Simulation summary

| formula | space group | theory | harmonic mean of the directional hole effective masses [m_e] |
|---|---|---|---|
| Zr₂Si₂SO₇ | Cm, monoclinic | DFT-LDA | 1.482 |